- chalcopyrite copper aluminum diselenide(110) slab, 7.9 Å film: DFT-LDA ionization potential 5.59 eV
- In3GaTe2SeS, free-standing 2D crystal: DFT (PBE) ionization potential 5.66 eV
- zirconium titanate(010) slab in P2_1/m, No. 11, 3.6 Å film: WC ionization potential 7.59 eV
- zinc-blende CdSe in F-43m, (110) surface, 8.6 Å film: RPBE ionization potential 5.59 eV; vs measured: CdSe (wurtzite, P63mc): ionisation energy = 6.62 eV ((110) face, photothreshold)
- BiSb5Te9 in Cm, sheet, 1 layer: vdW-DF-cx ionization potential 5.07 eV
- InAlO3 in R3c, (11-20) surface, 7.7 Å film: vdW-DF-cx ionization potential 6.63 eV
- zinc metastannate(001) slab in C2/m, No. 12, 17.6 Å film: PBE+U ionization potential 7.80 eV
- gallium telluride in R3m, No. 160, free-standing 2D crystal, 3 layers: HSE06@PBE (remark: doubtful) ionization potential 4.94 eV; vs measured: GaTe (C2/m): ionisation energy = 4.95 eV
- Sb4Se3Te3 in Pm, No. 6, free-standing 2D crystal, 2 layers: HSE06 hybrid DFT (remark: doubtful) ionization potential 4.61 eV
- Hf2ZrSSe5 in Cm, No. 8, free-standing 2D crystal, 1 layer: r²SCAN+D3(BJ) ionization potential 5.99 eV
- Ge5STe4(010) slab in Cm, No. 8, 6.1 Å film: DFT-LDA ionization potential 4.92 eV
- Bi2Te3 in R-3m, sheet, 2 layers: PBE+D3(BJ) ionization potential 4.98 eV; vs measured: Bi2Te3 (R-3m): ionisation energy = 5.3 eV (photoemission threshold)